Computed values

rev-vdW-DF2 predicts that the silicon atom adsorbed on the (110) surface of rhodium (1.6 Si atoms/nm², most stable site) (remark: this method missed its lab check on pure metals) has an E$_{ads}$(Si) with μ_Si from bulk Si, negative if exothermic of -1.96 eV.

HSE06-D3(BJ) on r²SCAN+rVV10 geometries gives the system of one NO molecule and an unsupported graphene layer with a benzene-like C6 unit cut out and each of the 6 rim atoms functionalized with one H (remark: r2SCAN+rVV10 missed its lab check on the few such cases measured) an adsorption energy E$_{ads}$ in the physisorbed state (negative when bound) of -0.082 eV.

RPBE-D3(0) on r²SCAN+rVV10 geometries gives a lone N$_2$ molecule on free-standing 2D h-BN with a tetravacancy of one N and its three neighbours, the pore rim of 6 atoms each carrying one H (remark: r2SCAN+rVV10 missed its lab check on the few such cases measured) an adsorption energy E$_{ads}$ in the physisorbed state (negative when bound) of -0.158 eV.

BEEF-vdW on rescaled rev-vdW-DF2 geometries predicts that atomic B on the Si/Ti-terminated C54-TiSi2(131) surface (axes a < b < c, 1.4 B atoms/nm², most stable site) (remark: the same calculation in rev-vdW-DF2 missed its lab check on pure metals) has an energy of adsorption per boron atom from BH$_3$ gas with 3/2 H$_2$ gas given off (negative for an exothermic process) of -0.64 eV.

r²SCAN+rVV10 predicts that the reaction InCl(g) → InCl* (adsorption of a growth species) on clean GaAs(001)-c(4×4)α surface (1.28 nm² cell) (remark: not checked against measurements; includes a rearrangement of the surface) has an adsorption energy E(surface + adsorbate) − E(surface) − E(free adsorbate) of -1.63 eV.

rev-vdW-DF2 gives the C adatom on the mixed Si/Ti-terminated TiSi(210) surface (axes b < c < a, 1.0 C atoms/nm², most stable site) (remark: this method missed its lab check on pure metals) an adsorption energy E$_{ads}$ of C referenced to CH$_4$(g) − 2 H$_2$(g) (negative when exothermic) of 2.14 eV.